We ran r2SCAN meta-GGA on germanium substituting for hafnium near the interface of amorphous HfO2 on amorphous InGaZn4O7 (at a depth of 1.1 Å in amorphous HfO2 from interface 1, 5-fold coordinated by O) (remark: one site in one model; shallow levels aren't counted; includes a wider rearrangement of the stack) and found that its stable defect charge at EF − EV = 0, with EV that of a-InGaZn4O7 is 2 e and its equilibrium defect charge in the n-type limit, EF = EC of amorphous InGaZn4O7 is 0.00 e.